{"formula": "LiAg", "sg": "P4/nmm", "case": "2 + 2 superlattice", "xc": "PBEsol", "density [g/cm³]": 5.936, "mean distance to the nearest neighbour [Å]": 2.689, "lattice constant a [Å]": 3.294, "lattice constant c [Å]": 5.918, "mean distance from Li to its 12 nearest neighbours [Å]": 2.889, "mean distance from Ag to its 12 nearest neighbours [Å]": 2.878, "observed": "LiAg (CsCl type, Pm-3m): density = 5.99 g/cm³"}
{"formula": "delafossite AlCuO2", "sg": "R-3m", "case": "at a pressure of 8 GPa", "xc": "GLLB-SC", "calculated smallest direct gap [eV]": 4.455}